Calculated properties

Task: estimate the HSE06 result for Al on In's site next to Ga on In's site in bixbyite In2O3 (Ia-3) (charge +1, spin 1/2, on the In site with 6 O at a mean 2.18 Å and the In site with 6 O at a mean 2.19 Å, about C1 symmetry, nucleus: In with 6 O at 2.12 to 2.22 Å, 2.22 Å from the atom with the most spin) (remark: the isotropic part lacks core polarization).
Answer: principal ¹¹⁵In hyperfine value (smallest in size) -99.3 MHz, principal ¹¹⁵In hyperfine value (middle in size) -101 MHz and principal ¹¹⁵In hyperfine value (largest in size) -108 MHz